Calculations on the (0001) surface of W2Se3S (R3m) with r²SCAN+rVV10 yield a specific surface energy of 0.20 J m⁻². With r2SCAN meta-GGA, we obtain for Co20Ga3B6 (Fm-3m) an E$_{f}$ of -0.12 eV/atom. With r2SCAN meta-GGA, we obtain for the (110) surface of LiAuGa2 (Fm-3m) a specific surface energy of 0.49 J m⁻². With r2SCAN meta-GGA, we obtain for Rb2TiAs2 (Ibam) (gap: own, wavelength: 589, thickness: 500) a calculated Kane energy at the minimum direct band gap of 0.00 eV.